Calculated properties

[PBEsol] ordered PuAs0.25P0.75 (space group Pm-3m, #221): excess enthalpy over a mechanical mixture of Fm-3m PuAs and Fm-3m PuP = 12.37 meV per atom, VRH Poisson's ratio = 0.241, polycrystalline longitudinal elastic wave velocity v_l = 3.889 km/s, speed of sound (shear waves, polycrystal) = 2.273 km/s, Debye characteristic temperature from elastic data = 266.9 K